Simulation summary

formula  space group  system  functional  remark  formation energy from the elements [eV/atom]  measured
CuInLaTlCl6  R3, #146  -  DFT (PBEsol)  -  -1.3  -
ordered Ir2Te2.25S0.75  P1, #1  -  r2SCAN meta-GGA  -  -0.2  -
Pb2Cd2Sn4Te3S5  Cm  -  r2SCAN meta-GGA  doubtful: it includes the strain energy of another functional's geometry  -0.4  -
Ti3NiAgAl intermetallic  I4/mmm, #139  -  HSE06 hybrid DFT  doubtful: it includes the strain energy of another functional's geometry  -0.1  -
In4CuLiAs2S4  Pmn21, #31  -  PBEsol+D3  doubtful: it includes the strain energy of another functional's geometry  -0.6  -
ZrVAg intermetallic  P4/nmm, #129  -  r2SCAN meta-GGA  -  0.0  -
β-B3Si  -  -  HSE06 hybrid DFT  doubtful: it includes the strain energy of another functional's geometry  0.0  -
ordered Cd0.2Zn0.8S  Imm2, #44  -  SOGGA  doubtful: it includes the strain energy of another functional's geometry  -0.7  -
Zr3Ti2NbNi9 intermetallic  Cm, #8  -  HSE06 hybrid DFT  doubtful: it includes the strain energy of another functional's geometry  -0.2  -
magnesium lanthanum silver silicide (MgLaAgSi2)  I-4m2, #119  -  TM  doubtful: it includes the strain energy of another functional's geometry  -0.5  -
Ag4Cu intermetallic  P4/nmm, #129  -  DFT (PBEsol)  -  0.0  -
magnesium beryllium cadmium selenide (MgBe3Cd2Se6)  P1, #1  -  DFT (PBEsol)  -  -0.7  -
monoclinic CoGe  -  -  r2SCAN meta-GGA  -  -0.1  -
Sc2TiO5  Cmcm  -  DFT (PBEsol)  -  -3.5  -
La4RuCu3  Pmm2  -  vdW-DF-cx  doubtful: it includes the strain energy of another functional's geometry  -0.1  -
ZnSnSSe  P3m1, #156  isolated sheet, 1-layer slab  HSE06 hybrid DFT  doubtful: it includes the strain energy of another functional's geometry  -0.5  -
cesium lead oxide (Cs2PbO2)  P-1, #2  -  MACE-MPA-0 (machine-learned potential)  -  -1.3  -
RhPS  P213, #198  -  HSE06 hybrid DFT  -  -1.0  -
Ti4AuGaC2  P-6m2  -  AM05  doubtful: it includes the strain energy of another functional's geometry  -0.8  -
ZrNi2Sn  Fm-3m  -  DFT (PBEsol)  -  -0.6  -
indium telluride (In2Te5)  C2/m, #12  -  DFT-LDA  doubtful: it includes the strain energy of another functional's geometry  -0.2  In2Te5 (phase not stated): formation enthalpy -175.3 kJ/mol, or -0.2596 eV/atom (298.15 K)
strontium gallium arsenide (Sr3Ga2As4)  C2/c, #15  -  HSE06 hybrid DFT  -  -1.0  -
strontium aluminum oxide (Sr3AlO)  Pm-3m, #221  -  DFT (PBEsol)  -  -1.2  -
NbMoS4  Pmmn  -  DFT-LDA  doubtful: it includes the strain energy of another functional's geometry  -1.1  -